DFT results

Within HSE06 hybrid DFT, the (100) surface of tetragonal AgAu2Mn in I-4m2 (8.0 Å film) is found to have a magnetic moment per atom of 1.2 μB per atom.
Within HSE06 hybrid DFT, the (001) surface of tetragonal AuNi in P4/nmm (20.8 Å film) is found to have a magnetic moment per atom of 0.4 μB per atom.
Within r2SCAN meta-GGA, the (11-20) surface of trigonal NiCo4Fe in P3m1 (4.9 Å film) (remark: doubtful: the cells may differ in a second way, such as a distortion that only some of them made, so their differences needn't come from the stated change) is found to have a magnetic moment per atom of 1.9 μB per atom.
The (110) surface of tetragonal MnMoTa2 in P4/mmm (4.4 Å film) was studied in HSE06 hybrid DFT, where its magnetic moment per atom equals 0.8 μB per atom.
The (010) surface of orthorhombic Co3Mn2Si in Cmmm (17.9 Å film) was studied in HSE06 hybrid DFT, where its magnetic moment per atom equals 1.7 μB per atom.
Within r2SCAN meta-GGA, a (10-10) film of Ag2CrO2 (about 10 Å thick, with Cu for the outermost Ag) is found to have a magnetic moment per atom of 0.6 μB per atom.
Within HSE06 hybrid DFT, a film with its surfaces parallel to the (11-20) planes of CrLiSe2 (about 7 Å thick ({110} on the underlying cubic axes)) is found to have a magnetic moment per atom of 0.8 μB per atom.
The (110) surface of FeCo5Al4 in P4/mmm (6.0 Å film) was studied in r2SCAN meta-GGA, where its magnetic moment per atom equals 0.8 μB per atom.
orthorhombic Cu3Ru3Co in Imm2 was studied in r2SCAN meta-GGA, where its magnetic moment per atom equals 0.5 μB per atom.
Within r2SCAN-L, orthorhombic Pt2Pd3Co4Fe in Pmmm is found to have a magnetic moment per atom of 1.2 μB per atom.
YFeF6 in C2/m was studied in r2SCAN meta-GGA, where its magnetic moment per atom equals 0.6 μB per atom.
Within DFT (PBEsol), the (110) surface of orthorhombic vanadium dioxide in Cmcm (14.0 Å film) is found to have a magnetic moment per atom of 0.3 μB per atom.
Within HSE06 hybrid DFT, the (110) surface of cubic GaRh2Mn in Fm-3m (10.6 Å film) is found to have a magnetic moment per atom of 1.2 μB per atom.
The (010) surface of orthorhombic ZnFe5 in Cmmm (17.8 Å film) was studied in r2SCAN meta-GGA, where its magnetic moment per atom equals 2.2 μB per atom.
Within DFT (PBEsol), the (110) surface of orthorhombic Ni5PdFe4 in Pmmm (6.1 Å film) is found to have a magnetic moment per atom of 1.5 μB per atom.
The (110) surface of Pt5Ni4Cu in P4/mmm (7.6 Å film) was studied in HSE06 hybrid DFT, where its magnetic moment per atom equals 0.7 μB per atom.
trigonal NiCo3Rh2 in P3m1 was studied in HSE06 hybrid DFT, where its magnetic moment per atom equals 1.4 μB per atom.
The (001) surface of orthorhombic Co3Si in Cmcm (5.5 Å film) was studied in r2SCAN meta-GGA, where its magnetic moment per atom equals 1.1 μB per atom.
cubic terbium dodecaboride in Fm-3m was studied in r2SCAN meta-GGA, where its magnetic moment per atom equals 0.5 μB per atom.
Within vdW-DF2, the (010) surface of orthorhombic europium dichloride in Pnma (4.4 Å film) is found to have a magnetic moment per atom of 2.3 μB per atom.
Within r2SCAN meta-GGA, the (11-20) surface of PtNi3 in R-3m (6.5 Å film) is found to have a magnetic moment per atom of 0.7 μB per atom.
orthorhombic NiMnGe in Cmcm was studied in HSE06 hybrid DFT, where its magnetic moment per atom equals 1.3 μB per atom.
Within DFT (PBEsol), tetragonal ordered Mg0.5Zn0.5FePd6 in I4/mmm is found to have a magnetic moment per atom of 0.5 μB per atom.
Within HSE06 hybrid DFT, a film with its surfaces parallel to the (100) planes of potassium manganese trifluoride (about 9 Å thick, with Br for the outermost F) is found to have a magnetic moment per atom of 1.0 μB per atom.